| compound | symmetry | system | functional | remark | nearest-neighbor La–C distance [angstrom] | d(La–C) for the 2nd–4th nearest C atoms [angstrom] |
|---|---|---|---|---|---|---|
| C | Fd-3m | La on C's site, neutral, 1 unpaired electron | GGA-PBEsol | rough, as its electronic state depends on the k-points | 1.97 | 2.05 |